| Compound | Space group | System | Method | Calculated band gap [eV] | expt. |
|---|---|---|---|---|---|
| Zn2SnGeO6 | R3 | -2% biaxial strain in the (0001) plane | rVV10+U | 2.09 | - |
| tetragonal BST 50/50 | #123 | -0.5% uniaxial strain along [001] | GGA-PBEsol | 1.74 | Ba0.5Sr0.5TiO3 (alloy, Pm-3m): optical gap = 3.96 eV (film) |
| monoclinic ordered CuCl0.25I0.75 | #8 | at 0.5 GPa | HSE03 | 2.10 | - |
| cubic zirconium oxide sulfide | - | +2.25% biaxial strain in the (001) plane, other dimensions held | HSE06@PBE | 3.76 | - |